1. Cs₂InPu₃O₁₂ (cesium indium plutonium oxide) (No. 12): r²SCAN+U distance to the convex hull 68 meV/atom, ρ 6.58 g/cm3
2. intermetallic La₈Ga₂Al (No. 12): r²SCAN spectral extent of optical hyperbolicity 0.00 eV, ⟨ε_2^inter⟩ (800–2500 nm) 52
3. Pd3Tl2Se2 (R-3m): r²SCAN ε_2^inter(3 eV) 11, ε_2^inter(5 eV) 5.6
4. Tl₃CoCl₆ (thallium cobalt chloride) (No. 36): r²SCAN average cobalt spin moment with its induced spin polarisation included 3.93 μB
5. La₃RhSb (lanthanum rhodium antimonide) (No. 62): r²SCAN+rVV10 mean net atomic charge of La from Bader analysis 1.21 e, mean net atomic charge of Rh from Bader analysis -1.92 e, mean net atomic charge of Sb from Bader analysis -1.72 e
6. Rb2BiPuS4 (P2/m): r²SCAN+rVV10 Pu-site μ_spin magnitude (incl. SOC) 4.56 μB
7. MgCr₃O(PO₄)₃ (No. 11): r²SCAN+U Cr 3d electron count per atom (filled states) 4.0, mean energy of the filled chromium 3d states measured from the valence band edge -2.96 eV, P 3p electron count per atom (filled states) 1.0, mean energy of the filled phosphorus 3p states measured from the valence band edge -6.92 eV, O 2p electron count per atom (filled states) 5.1, mean energy of the filled oxygen 2p states measured from the valence band edge -4.64 eV
8. MgAlON (No. 29): r²SCAN shifted to the HSE06 gap n_a(589 nm) 1.85, n (E ∥ b, λ = 589 nm) 1.84, n (E ∥ c, λ = 589 nm) 1.88